ZrNiH3 (Cmcm)
functional: DFT (r2SCAN)
abs. cross section per particle volume (small sphere in water, 400–700 nm): 16 μm²/μm³
abs. cross section per particle volume (small sphere in water, 700–1350 nm): 7.9 μm²/μm³